Compound; Case; Method; Remark; ¹⁷O QCC (C_Q) [MHz]
amorphous InGaZnO4; O atom (bonded to 1 In, 1 Ga and 1 Zn at 1.85 to 2.07 Å), defect-free, quenched sample 4; LAK on r2SCAN geometries; "such values missed their lab check; a learned potential made the glass"; -3.75